crystal  system  functional  remark  result
one Ca atom on substrate-free graphene with a complex of one C vacancy and 3 N substitutionals on its rim sites  at the top of the penetration barrier  r²SCAN+rVV10  -  deformation energy of the sheet 7.04 eV
alpha-quartz SiO$_{2}$  Ir substitutional on Si, ground-state configuration in each charge state  DFT-HSE06  the supercell may bias an open shell's anisotropy; not checked against measurements  CTL (+1/0) referenced to the valence band edge, cell volume changed hydrostatically by -1.5% 2.219 eV; CTL (+1/0) referenced to the valence band edge, cell volume changed hydrostatically by +1.5% 2.013 eV; (+1/0) charge transition level above the VBM at -2% biaxial strain in the (001) plane 2.354 eV; (+1/0) charge transition level above the VBM at +2% biaxial strain in the (001) plane 1.918 eV; Fermi level above E$_{V}$ at which the stable charge state changes between +1 and 0, for the lowest-energy defect orientation at -1% strain under uniaxial stress along [100] 2.155 eV; Fermi level above E$_{V}$ at which the stable charge state changes between +1 and 0, for the lowest-energy defect orientation at +1% strain under uniaxial stress along [100] 2.039 eV
pristine molybdenum (110) substrate  N atom (bonded to 3 C, and to Mo of the surface) of intact adsorbed NMe3, adsorbate coverage of 0.89 per nm²  RPBE ΔSCF on r²SCAN+rVV10 geometries  its lab check passed, but had no case like this  binding energy of the N 1s photoemission line (zero at the Fermi level, calibrated using one measured line) 400.39 eV
amorphous In-Zn-O with In:Zn = 1:2  Zn atom (bonded to 4 O; 3.20 Å from the defect) at interstitial H (charge -1; as H on metal; nearest metals Zn at 1.6 Å, In at 1.9 Å, Zn at 2.7 Å, Zn at 2.8 Å and Zn at 2.8 Å)  DFT-r2SCAN  not checked against measurements; a learned potential made the glass; the structure isn't a minimum in HSE06; usually not the lowest form at this charge; without the cell's charged background, about 0.2 eV higher per unit of positive charge; with the core hole its sign may differ  initial-state ΔBE(Zn 1s) vs. the Zn mean in the defect-free film 0.49 eV; initial-state Zn 1s core-level shift (CLS) from the same atom's binding energy in the pristine structure 0.01 eV
AbA BcB CaC AbA BcB CaC AbA polytype of 7-layer WSe$_{2}$  registry given bottom first, anions in caps  DFT (LDA)  not checked against measurements; the LDA lacks long-range dispersion  binding energy per interface between layers 12.44 meV/Å²
amorphous indium gallium zinc oxide with an atomic ratio of In:Ga:Zn = 10:1:1  O atom (bonded to 4 In at 2.11 to 2.21 Å), undefected host, quenched structure no. 4  r²SCAN with semicore states  such values missed their lab check; a learned potential made the glass  ¹⁷O quadrupole coupling constant (C_Q) 1.80 MHz
reaction Ru(CH3)Cp(CO)2(g) + 16 O3(g) → Ru(s) + 6 CO2(g) + 2 CO(g) + 16 O2(g) + 4 H2O(g)  -  ωB97M(2) with measured sublimation enthalpies  the same calculation in ωB97M-V missed its lab check  ΔH$_{r}$ at 298 K -63.37 eV
gaseous Sr(O2CH)  name: (formato)strontium  ωB97M-V without VV10//ωB97X-D3(BJ)  not checked against measurements  mean electronic polarisability at zero frequency 24.9 Å³